Electrons in ZrSe3 (space group Cmcm) was studied in HSE06 + SOC, where its thermoelectric power at 600 K and a carrier density of 1e+18 cm⁻³ equals -623 μV/K, its thermoelectric power at 600 K and a carrier density of 1e+19 cm⁻³ equals -426 μV/K, its thermoelectric power at 600 K and a carrier density of 1e+20 cm⁻³ equals -232 μV/K and its thermoelectric power at 600 K and a carrier density of 1e+21 cm⁻³ equals -84 μV/K.
Within r2SCAN + SOC, electrons in Sr3InP3 (space group Pnma) is found to have a thermoelectric power at 600 K and a carrier density of 1e+18 cm⁻³ of -531 μV/K, a thermoelectric power at 600 K and a carrier density of 1e+19 cm⁻³ of -335 μV/K, a thermoelectric power at 600 K and a carrier density of 1e+20 cm⁻³ of -156 μV/K and a thermoelectric power at 600 K and a carrier density of 1e+21 cm⁻³ of -31 μV/K.